Simulation summary

According to r2SCAN, MoAgCl<sub>6</sub> (R-3) has a volume per atom of 23.8 Å3/atom. According to SOGGA, La<sub>2</sub>Pt<sub>3</sub>ZnSb<sub>4</sub> (P-4m2) has a volume per atom of 22.3 Å3/atom. At the MACE-MPA-0 (machine-learned potential) level, Fe<sub>2</sub>InSi (P4/mmm) (on the lattice of Fe2AlSi) shows a shear modulus (VRH average) of 149.7 GPa, a Young's modulus E in the Hill approximation of 395.4 GPa, an elastic modulus C<sub>11</sub> of 495.4 GPa, an elastic modulus C<sub>12</sub> of 276.1 GPa, an elastic modulus C<sub>13</sub> of 313.4 GPa and an elastic modulus C<sub>33</sub> of 506.4 GPa. According to DSH, C32H26N2O4 (P-1) has a theoretical lowest direct bandgap of 1.941 eV. According to PBEsol, HfW<sub>4</sub>Si<sub>3</sub>C<sub>8</sub> (P3m1) has a mean density of states in a window of roughly ±0.4 eV centred on E<sub>F</sub> of 0.431 states/eV per atom. At the HSE06 level, PdNiGe<sub>2</sub> (P2<sub>1</sub>/m) (-1.2% uniaxial strain along [001]) shows a volume per atom of 14.6 Å3/atom. According to TM, Sc4HfCd5 (P4/mmm) has a mean density of states in a window of roughly ±0.2 eV centred on E<sub>F</sub> of 0.969 states/eV per atom. According to EAM (force field), Cu<sub>3</sub>Pt<sub>9</sub>Al<sub>4</sub> (Amm2) (remark: doubtful: it relaxed to a cell whose proportions differ from the given one's by over 8%; without LO-TO splitting) has a highest optical phonon frequency at Γ of 303 cm^-1. According to HSE06, ZrNi<sub>3</sub>Ge<sub>2</sub>Si<sub>2</sub> (Pm) (+1.8% shear strain between [010] and [100]) has a theoretical band-gap energy of 0.00 eV. At the vdW-DF-cx level, MnFe3Pd3Ni (Pmm2) (+2.4% biaxial strain in the (001) plane) shows a theoretical band-gap energy of 0.00 eV. At the LDA level, Ba3MoSe6 (C2/m) shows a mean density of states in a window of roughly ±0.2 eV centred on E<sub>F</sub> of 0.404 states/eV per atom. According to WC, Ag<sub>2</sub>HgSnS<sub>3</sub>Se (P1) (remark: doubtful: it includes the strain energy of another functional's geometry) has a configurational energy (Cm ordering taken as zero) of -2.920 meV per atom. According to OFR2, Cr<sub>2</sub>Os (Fd-3m) has a mean density of states in a window of roughly ±0.2 eV centred on E<sub>F</sub> of 0.756 states/eV per atom. At the HSE06+D3(BJ) level, Ge<sub>3</sub>SeS<sub>5</sub> (R3) shows a theoretical lowest direct bandgap of 1.527 eV. At the PBEsol level, Hg2Be2S3Te (P4mm) shows a mean density of states in a window of roughly ±0.2 eV centred on E<sub>F</sub> of 0.274 states/eV per atom. According to mBEEF, Ca<sub>8</sub>Te<sub>3</sub>SeCl<sub>8</sub> (C2/m) has a theoretical band-gap energy of 2.33 eV.